Calculated properties

MnFePt₂ in No. 47 (+1.6% uniaxial strain along [010]) was studied in GGA-PBEsol, where its N(E) within ~0.4 eV of EF equals 0.675 states/eV per atom and its maximum local spin moment equals 3.559 Bohr magnetons.